DFT results

Compound; System; Theory; Remark; E_act vs. separately adsorbed reactants [eV]
reaction H2* + Cl* → HCl* + H* on Ir(111) precovered with 5.8 I per nm²; simulation cell of 1.03 nm² in the surface plane; rev-vdW-DF2; "this method missed its lab check on clean surfaces' barriers; an adsorbed state may be short-lived; only a state on top of the layer, and a chemisorbed one may have been missed"; 0.61
reaction of adsorbed MoCl4 with adsorbed H to give adsorbed MoCl3 and adsorbed HCl on Mo(110) pre-covered with 10.7 H atoms per nm²; simulation cell of 1.12 nm² in the surface plane; RPBE//rev-vdW-DF2; "it may split as it lands; the barrier may be too high, as the path starts above the reactants' lowest state; only an estimate, as no saddle converged"; 2.38
step in which adsorbed CCCHO and adsorbed O react to give adsorbed CCCO and adsorbed OH on Ru(10-15); -; optB88-vdW//rev-vdW-DF2; the same calculation in rev-vdW-DF2 missed its lab check; 1.70
conversion of surface-bound cyclo[C(CHCH3)CHCHCHCH] to cyclo[C(CHCH2)CHCHCHCH] by O adatoms, with OH* as co-product, on Rh(111); -; r2SCAN+rVV10//rev-vdW-DF2; "the same calculation in rev-vdW-DF2 missed its lab check; the slab's lower magnetic state isn't used"; 1.35